Computed values

crystal, system, theory, remark, result
β-Si3N4(0001) surface with 6.0 NH2 and 6.0 NH groups per nm², "N atom (in C6H23HfN6Ti; bonded to H, Ti and Hf; donating an H bond to N) of the adsorbed product of the step Hf-N-H* + Ti(NMe2)4 → Hf-N-Ti(NMe2)3* + HNMe2 (earlier: HfCl4 binds at N-H and loses Cl as HCl, then NH3 replaces the grafted group's Cl with NH2, releasing HCl (three times)), adsorbate coverage of 0.67 per nm²", r2SCAN+rVV10, the product may have lower forms, bond length N-H 1.02 Å; bond length N-Ti 1.96 Å; bond length N-Hf 2.02 Å; hydrogen-bond length from H to its acceptor (donated to N) 2.17 Å; height above the adsorbate-free surface's top heavy atom 1.4 Å
amorphous SiO2 with 4.1 OH per nm², "N atom (in C7H18NSi, which has no bond to the surface; bonded to H, 2 C and Si; donating an H bond to O) of reacted trimethyl(pyrrolidino)silane (turned into C7H18NSi (with H from the slab, with no bond to the surface)), coverage 0.69 per nm²", r2SCAN+rVV10, "one small patch, and a learned potential made the glass; the surface is metastable, as it has a lower form; other products may be lower", bond length N-H 1.11 Å; shortest bond length N-C 1.50 Å; longest bond length N-C 1.51 Å; bond length N-Si 1.82 Å; hydrogen-bond length from H to its acceptor (donated to O) 1.46 Å; height above the adsorbate-free surface's top heavy atom 0.8 Å
Ru(0001) fully covered with fcc-site H, "N atom (bonded to H, 2 C and Zr) of intact adsorbed Zr(NMe2)4, adsorbate coverage of 0.99 per nm²", r2SCAN+rVV10, "partly dissociated, with a bond stretched by over 18%; a bond of the surface opens", bond length N-H 1.03 Å; bond length N-C 1.47 Å; bond length N-Zr 2.56 Å; height above the adsorbate-free surface's top heavy atom 3.3 Å
"hydroxylated α-Al2O3(0001), with 15.3 bridging OH per nm²", "N atom (in NH2; bonded to 2 H, and to O of the surface; accepting an H bond from O) of reacted NH (turned into NH2 (with H from the slab, on O)), coverage 0.73 per nm²", r2SCAN+rVV10, other products may be lower, bond length N-H 1.02 Å; bond length N-O (to the surface) 1.43 Å; hydrogen-bond length from H to its acceptor (accepted from O) 2.00 Å; height above the adsorbate-free surface's top heavy atom 1.3 Å
clean (10-10) surface of AlN, "surface N atom (bonded to H and 3 Al; level with the adsorbate-free surface's top heavy atom) beside reacted H2 (split into H (on N) and H (on Al)), adsorbate coverage of 1.08 per nm²", r2SCAN+rVV10, other products may be lower, bond length N-H 1.02 Å; shortest bond length N-Al 1.85 Å; longest bond length N-Al 1.93 Å